Simulation summary

According to WC, Sb substituting for Sn (SbSn) in a sheet of ordered Sn<sub>0.5</sub>Ge<sub>0.5</sub>Se<sub>2</sub> (1 in 4) (remark: doubtful: it includes the strain energy of another functional's geometry) has a ΔE<sub>sub</sub> of 0.39 eV.
According to PBEsol+SOC, Cu substituting for Mg (CuMg) in MgC<sub>2</sub> (magnesium acetylide) (P4<sub>2</sub>/mnm, tetragonal) (1 in 16) has a net spin magnetization integrated over the cell of 0.997 μ_B, a largest atomic spin magnetic moment of 0.463 μ_B and a maximum absolute site-resolved orbital moment m<sub>orb</sub> of 0.034 μ_B.
At the AM05 level, scheelite-type sodium perrhenate(001) (8.7 Å film) shows a VBM depth below vacuum of 7.89 eV.
According to r2SCAN, Hf2CoNiSi2Ge2 (Pm) has a calculated bandgap energy of 0.00 eV.
At the r2SCAN level, RhAgTe<sub>4</sub>(100) (P2/m, monoclinic) (5.1 Å film) shows a calculated bandgap energy of 0.00 eV.
According to TASK, Ir substituting for Ag in AgCu2PS4 (Pmn21) (1 in 4) has a calculated energy of the lowest unoccupied state relative to the highest occupied state of 0.673 eV.
According to HSE06, a neutral Ge vacancy in Fe4CoGe2 (R-3m) (28-atom cell) has a mean density of states in a window of roughly ±0.4 eV centred on E<sub>F</sub> of 0.302 states/eV per atom, a spin polarisation of the electronic states near the Fermi level of -25.95 % and a largest atomic spin magnetic moment of 3.154 μ_B.
At the r2SCAN level, Pr<sub>2</sub>Fe<sub>2</sub>O<sub>3</sub>Se<sub>2</sub> (I4/mmm, tetragonal) shows a V/N of 16.8 A^3/atom.
According to PBEsol, W<sub>2</sub>MoCrN<sub>4</sub>(11-20) (P-6m2, hexagonal) (4.2 Å film) has a γ<sub>surf</sub> of 2.61 J m-2.
According to HISS, the (110) surface of FrTlCl3 (Fm-3m) (15.6 Å film) has a VBM depth below vacuum of 7.01 eV.
At the HSE06 level, SrNiF<sub>4</sub>(010) (Cmc2<sub>1</sub>, orthorhombic) (21.5 Å film) (remark: not the ground state) shows a total magnetic moment per atom of 0.33 μ_B/atom.
At the PBEsol level, Ta<sub>3</sub>Ru<sub>2</sub>Al(110) (P4/mmm, tetragonal) (4.2 Å film) shows a vacuum work function of 4.36 eV.